r2SCAN+rVV10//rev-vdW-DF2 run on WF₄* dissociation to WF₃* + F* at the (110) surface of tungsten (remark: the same calculation in rev-vdW-DF2 missed its lab check) finished: forward activation barrier from the adsorbed reactant = 0.74 eV, transition-state energy relative to the gas-phase reactant = -4.11 eV
optB88-vdW//rev-vdW-DF2 run on RhH(PF₃)(a) → RhH(a) + PF₃(a), RhAl(110), Al/Rh termination (remark: the same calculation in rev-vdW-DF2 missed its lab check; the barrier may be too low, as DFT didn't follow the whole path; an earlier saddle may be higher) finished: forward activation barrier from the adsorbed reactant = 0.97 eV